Simulation summary

compound  symmetry  system  functional  remark  result
Mg$_2$SeS  R$\bar{3}$m, #166  temperature: 300  Boltzmann equation in the hybrid HSE06  -  average lattice thermal conductivity at room temperature (HSE06) 5.1 W/(m K); κ$_L$ along the lowest-κ direction at room temperature (HSE06, BTE) 5.10 W/(m K); max/min LTC anisotropy at room temperature (DFT-HSE06 + BTE) 1.00; mean fractional phonon linewidth ⟨Γ/ω⟩ at room temperature from HSE06 2.5 %; coherence fraction κ$_C$/κ$_L$ at room temperature (HSE06, BTE) 4.18 %
MnGeO$_3$ ilmenite  -  temperature: 300  Boltzmann equation in the hybrid HSE06  without scattering by spins  average lattice thermal conductivity at room temperature (HSE06) 10.1 W/(m K); κ$_L$ along the lowest-κ direction at room temperature (HSE06, BTE) 7.71 W/(m K); max/min LTC anisotropy at room temperature (DFT-HSE06 + BTE) 1.47
Mn$_3$(AsO$_4$)$_2$  I$\bar{4}$, #82  temperature: 300  Boltzmann equation in the hybrid HSE06  without scattering by spins  average lattice thermal conductivity at room temperature (HSE06) 1.42 W/(m K); κ$_L$ along the lowest-κ direction at room temperature (HSE06, BTE) 0.97 W/(m K); max/min LTC anisotropy at room temperature (DFT-HSE06 + BTE) 1.68
In$_3$AsP$_2$  Imm2, #44  temperature: 300  Boltzmann equation in the hybrid HSE06  -  average lattice thermal conductivity at room temperature (HSE06) 46.57 W/(m K); κ$_L$ along the lowest-κ direction at room temperature (HSE06, BTE) 45.91 W/(m K); max/min LTC anisotropy at room temperature (DFT-HSE06 + BTE) 1.04; mean fractional phonon linewidth ⟨Γ/ω⟩ at room temperature from HSE06 0.7 %; coherence fraction κ$_C$/κ$_L$ at room temperature (HSE06, BTE) 0.18 %
defect chalcopyrite HgGa2S4  I-4  temperature: 300  Boltzmann equation in the hybrid HSE06  -  average lattice thermal conductivity at room temperature (HSE06) 3.15 W/(m K); κ$_L$ along the lowest-κ direction at room temperature (HSE06, BTE) 3.08 W/(m K); max/min LTC anisotropy at room temperature (DFT-HSE06 + BTE) 1.03; HSE06-BTE average phonon linewidth normalized by frequency at room temperature 1.74 %; coherence fraction κ$_C$/κ$_L$ at room temperature (HSE06, BTE) 2.35 %
Ga4Al2O9  C2/m  temperature: 300  Boltzmann equation in the hybrid HSE06  -  average lattice thermal conductivity at room temperature (HSE06) 15.04 W/(m K); κ$_L$ along the lowest-κ direction at room temperature (HSE06, BTE) 13.19 W/(m K); max/min LTC anisotropy at room temperature (DFT-HSE06 + BTE) 1.26; HSE06-BTE average phonon linewidth normalized by frequency at room temperature 1.13 %; coherence fraction κ$_C$/κ$_L$ at room temperature (HSE06, BTE) 3.77 %
HfV$_2$O$_6$  Pbcn, #60  temperature: 300  Boltzmann equation in the hybrid HSE06  without scattering by spins  average lattice thermal conductivity at room temperature (HSE06) 3.14 W/(m K); κ$_L$ along the lowest-κ direction at room temperature (HSE06, BTE) 2.84 W/(m K); max/min LTC anisotropy at room temperature (DFT-HSE06 + BTE) 1.26
Sn$_2$O$_3$  P2$_1$/c, #14  temperature: 300  Boltzmann equation in the hybrid HSE06+D3  -  average lattice thermal conductivity at room temperature (HSE06) 9.4 W/(m K); κ$_L$ along the lowest-κ direction at room temperature (HSE06, BTE) 4.06 W/(m K); max/min LTC anisotropy at room temperature (DFT-HSE06 + BTE) 3.37; HSE06-BTE average phonon linewidth normalized by frequency at room temperature 0.99 %; coherence fraction κ$_C$/κ$_L$ at room temperature (HSE06, BTE) 2.51 %
Gd2ICl5  Amm2  temperature: 300  Boltzmann equation in the hybrid HSE06+D3  without scattering by spins  average lattice thermal conductivity at room temperature (HSE06) 1.98 W/(m K); κ$_L$ along the lowest-κ direction at room temperature (HSE06, BTE) 0.71 W/(m K); max/min LTC anisotropy at room temperature (DFT-HSE06 + BTE) 4.64
VSiO$_3$  R$\bar{3}$, #148  temperature: 300  Boltzmann equation in the hybrid HSE06  without scattering by spins  average lattice thermal conductivity at room temperature (HSE06) 32.8 W/(m K); κ$_L$ along the lowest-κ direction at room temperature (HSE06, BTE) 31.65 W/(m K); max/min LTC anisotropy at room temperature (DFT-HSE06 + BTE) 1.05
GaAl$_2$N$_3$  Cmc2$_1$, #36  temperature: 300  Boltzmann equation in the hybrid HSE06  -  average lattice thermal conductivity at room temperature (HSE06) 109.73 W/(m K); κ$_L$ along the lowest-κ direction at room temperature (HSE06, BTE) 104.20 W/(m K); max/min LTC anisotropy at room temperature (DFT-HSE06 + BTE) 1.10; HSE06-BTE average phonon linewidth normalized by frequency at room temperature 0.28 %; coherence fraction κ$_C$/κ$_L$ at room temperature (HSE06, BTE) 0.18 %
ilmenite-type ZnSnO$_3$  -  temperature: 300  Boltzmann equation in the hybrid HSE06  -  average lattice thermal conductivity at room temperature (HSE06) 6.3 W/(m K); κ$_L$ along the lowest-κ direction at room temperature (HSE06, BTE) 4.96 W/(m K); max/min LTC anisotropy at room temperature (DFT-HSE06 + BTE) 1.41; HSE06-BTE average phonon linewidth normalized by frequency at room temperature 2.43 %; coherence fraction κ$_C$/κ$_L$ at room temperature (HSE06, BTE) 5.68 %
MgHg$_4$Te$_5$  I$\bar{4}$, #82  temperature: 300  Boltzmann equation in the hybrid HSE06  -  average lattice thermal conductivity at room temperature (HSE06) 0.956 W/(m K); κ$_L$ along the lowest-κ direction at room temperature (HSE06, BTE) 0.88 W/(m K); max/min LTC anisotropy at room temperature (DFT-HSE06 + BTE) 1.12; HSE06-BTE average phonon linewidth normalized by frequency at room temperature 6.62 %; coherence fraction κ$_C$/κ$_L$ at room temperature (HSE06, BTE) 9.20 %
MgZrN$_2$  R$\bar{3}$m, #166  temperature: 300  Boltzmann equation in the hybrid HSE06  -  average lattice thermal conductivity at room temperature (HSE06) 16.6 W/(m K); κ$_L$ along the lowest-κ direction at room temperature (HSE06, BTE) 10.97 W/(m K); max/min LTC anisotropy at room temperature (DFT-HSE06 + BTE) 1.77; HSE06-BTE average phonon linewidth normalized by frequency at room temperature 1.88 %; coherence fraction κ$_C$/κ$_L$ at room temperature (HSE06, BTE) 1.68 %
NiCO$_3$  R$\bar{3}$c, #167  temperature: 300  Boltzmann equation in the hybrid HSE06  without scattering by spins  average lattice thermal conductivity at room temperature (HSE06) 11.94 W/(m K); κ$_L$ along the lowest-κ direction at room temperature (HSE06, BTE) 11.92 W/(m K); max/min LTC anisotropy at room temperature (DFT-HSE06 + BTE) 1.00
CuCdAlTe$_3$  C222, #21  temperature: 300  Boltzmann equation in the hybrid HSE06  -  average lattice thermal conductivity at room temperature (HSE06) 4.4 W/(m K); κ$_L$ along the lowest-κ direction at room temperature (HSE06, BTE) 3.82 W/(m K); max/min LTC anisotropy at room temperature (DFT-HSE06 + BTE) 1.24; HSE06-BTE average phonon linewidth normalized by frequency at room temperature 1.30 %; coherence fraction κ$_C$/κ$_L$ at room temperature (HSE06, BTE) 3.00 %
MgCd3Se4  I-42m  temperature: 300  Boltzmann equation in the hybrid HSE06  -  average lattice thermal conductivity at room temperature (HSE06) 5.97 W/(m K); κ$_L$ along the lowest-κ direction at room temperature (HSE06, BTE) 5.92 W/(m K); max/min LTC anisotropy at room temperature (DFT-HSE06 + BTE) 1.01; HSE06-BTE average phonon linewidth normalized by frequency at room temperature 1.50 %; coherence fraction κ$_C$/κ$_L$ at room temperature (HSE06, BTE) 2.00 %
Cd$_4$ZnTe$_5$  I$\bar{4}$, #82  temperature: 300  Boltzmann equation in the hybrid HSE06  -  average lattice thermal conductivity at room temperature (HSE06) 5.1 W/(m K); κ$_L$ along the lowest-κ direction at room temperature (HSE06, BTE) 4.84 W/(m K); max/min LTC anisotropy at room temperature (DFT-HSE06 + BTE) 1.08; HSE06-BTE average phonon linewidth normalized by frequency at room temperature 1.75 %; coherence fraction κ$_C$/κ$_L$ at room temperature (HSE06, BTE) 2.26 %
CuHg2GaS4  I-42m  temperature: 300  Boltzmann equation in the hybrid HSE06  -  average lattice thermal conductivity at room temperature (HSE06) 1.56 W/(m K); κ$_L$ along the lowest-κ direction at room temperature (HSE06, BTE) 1.18 W/(m K); max/min LTC anisotropy at room temperature (DFT-HSE06 + BTE) 1.48; HSE06-BTE average phonon linewidth normalized by frequency at room temperature 4.49 %; coherence fraction κ$_C$/κ$_L$ at room temperature (HSE06, BTE) 8.65 %
Y$_2$SnSe  R$\bar{3}$m, #166  temperature: 300  Boltzmann equation in the hybrid HSE06  without scattering by electrons; metallic, and in good metals electrons carry most of the heat; the lattice part leaves out scattering by electrons, so may be too high  average lattice thermal conductivity at room temperature (HSE06) 6.1 W/(m K); κ$_L$ along the lowest-κ direction at room temperature (HSE06, BTE) 5.78 W/(m K); max/min LTC anisotropy at room temperature (DFT-HSE06 + BTE) 1.16
CdAsP  Pna2$_1$, #33  temperature: 300  Boltzmann equation in the hybrid HSE06  -  average lattice thermal conductivity at room temperature (HSE06) 7.07 W/(m K); κ$_L$ along the lowest-κ direction at room temperature (HSE06, BTE) 6.28 W/(m K); max/min LTC anisotropy at room temperature (DFT-HSE06 + BTE) 1.21; HSE06-BTE average phonon linewidth normalized by frequency at room temperature 1.16 %; coherence fraction κ$_C$/κ$_L$ at room temperature (HSE06, BTE) 0.78 %
NiGeO4  I41md  temperature: 300  Boltzmann equation in the hybrid HSE06  metallic, and in good metals electrons carry most of the heat; the lattice part leaves out scattering by electrons, so may be too high  average lattice thermal conductivity at room temperature (HSE06) 35.79 W/(m K); κ$_L$ along the lowest-κ direction at room temperature (HSE06, BTE) 29.49 W/(m K); max/min LTC anisotropy at room temperature (DFT-HSE06 + BTE) 1.64; HSE06-BTE average phonon linewidth normalized by frequency at room temperature 0.63 %; coherence fraction κ$_C$/κ$_L$ at room temperature (HSE06, BTE) 1.40 %
Pb$_2$PtO$_6$  P4$_2$/mnm, #136  temperature: 300  Boltzmann equation in the hybrid HSE06  -  average lattice thermal conductivity at room temperature (HSE06) 11.3 W/(m K); κ$_L$ along the lowest-κ direction at room temperature (HSE06, BTE) 11.06 W/(m K); max/min LTC anisotropy at room temperature (DFT-HSE06 + BTE) 1.04; HSE06-BTE average phonon linewidth normalized by frequency at room temperature 1.37 %; coherence fraction κ$_C$/κ$_L$ at room temperature (HSE06, BTE) 3.60 %
Rb2InGe4As7  Cm  temperature: 300  Boltzmann equation in the hybrid HSE06  -  average lattice thermal conductivity at room temperature (HSE06) 1.21 W/(m K); κ$_L$ along the lowest-κ direction at room temperature (HSE06, BTE) 0.24 W/(m K); max/min LTC anisotropy at room temperature (DFT-HSE06 + BTE) 10.65; mean fractional phonon linewidth ⟨Γ/ω⟩ at room temperature from HSE06 1.8 %; coherence fraction κ$_C$/κ$_L$ at room temperature (HSE06, BTE) 6.58 %